Computed values

When Ta2Ru4NiIr [P4/mmm] is calculated with SevenNet-0 (machine-learned potential), the average volume per atom is 14.6 Å³ per atom.